First-principles data

AlAu₃Mn₂ (P4mm)
functional: MS-PBEl
electronic DOS in a window of about ±0.2 eV centered on the Fermi energy: 0.290 states/eV per atom
spin polarization near EF: -5.52 %
largest atomic spin magnetic moment: 4.139 μB